First-principles data

crystal; space group; case; functional; remark; result; lab value
Mg3ZnAl3; P63/m; (0001) surface, 11.7 Å film; vdW-DF2; doubtful: it includes the strain energy of another functional's geometry; surface energy 0.42 J/m2; -
MnTa₃; Pm3̄n; -; r2SCAN-L; -; density of states within about 0.4 eV of the Fermi level 1.063 states/eV per atom; -
Ca2Pd3AuGa4; C222; Sn substituting for Ga (site 2 of 3), 1 in 12; PBEsol; doubtful: the k-mesh, or the interpolation on it, may be too coarse; "lattice constant a 5.938 Å; lattice constant b 5.931 Å; lattice constant c 10.79 Å"; -
NiTe5; P2/m; -; r²SCAN; -; "lattice constant a 5.180 Å; lattice constant b 4.010 Å; lattice constant c 8.344 Å; density 6.676 g/cm³; mean distance to the nearest neighbour 2.682 Å; mean distance from Ni to its 6 nearest neighbours 2.623 Å"; -
beta-ZnP2; P21/c; Cl substituting for P (site 3 of 4), 1 in 16; revPBE0; -; "calculated widest gap near the Fermi level 2.333 eV; calculated gap between filled and empty levels 2.333 eV"; undoped ZnP2 (black modification (type 2), P21/c): band gap 1.6 eV (single crystal, 2 K, from D exciton series, E perpendicular to c)
Zn₇HgSeTe₇; Pm; neutral selenium-on-tellurium antisite (site 7 of 7), 32-atom cell; DD-r2SCANH+SOC; -; "calculated widest gap near the Fermi level 1.257 eV; calculated gap between filled and empty levels 1.257 eV"; -
WC-type niobium mononitride; -; palladium substituting for niobium, 1 in 18; SOGGA; doubtful: it includes the strain energy of another functional's geometry; substitution energy 4.00 eV; -
TaNbNi2Si2; Pmn21; -; TM; -; density of states within about 0.4 eV of the Fermi level 0.589 states/eV per atom; -
KTaO3; Pm-3m; S substituting for O, 8.33% S; r²SCAN; -; "calculated widest gap near the Fermi level 2.349 eV; calculated gap between filled and empty levels 2.349 eV"; undoped KTaO3 (perovskite, Pm-3m): band gap 3.5 eV
(101̄0) Na₂KCsTe₂ surface; P3̄m1; 13.9 Å film; HSE06; -; calculated band gap 1.98 eV; -
Sn2Pb3Se5S; C2/m; -; PET-MAD-S 1.6 (machine-learned potential); -; highest zone-centre vibration of the computed cell 199.8 cm⁻¹; -
Zr₂PbBaO₆; Cm; chlorine substituting for oxygen (site 2 of 4), 1 in 24; HSE06; -; "calculated widest gap near the Fermi level 4.594 eV; calculated gap between filled and empty levels 0.000 eV"; -
V2NbMoTe8; Pmm2; neutral V interstitial, 24-atom cell; r2SCAN+rVV10; doubtful; "density of states within about 0.4 eV of the Fermi level 0.437 states/eV per atom; spin polarisation near the Fermi level -32.14 %; net spin moment of the cell 4.192 μB; largest spin moment on one atom 1.687 μB"; -
(111) Ir₃Cr surface; Pm3̄m; 4.4 Å film; mBEEF; -; magnetic moment 0.52 μB/atom; -
CaTa2O6; C2/m; (010) surface, 3.8 Å film; r²SCAN; -; ionization potential 7.48 eV; -
Hg₃BeTe₂S₂; Cmm2; -; PBEsol; doubtful: the cell and its end members may not have kept one structure; energy of mixing from BeHg3Te4 and BeHg3S4 in the P-43m structure 30.57 meV/atom; -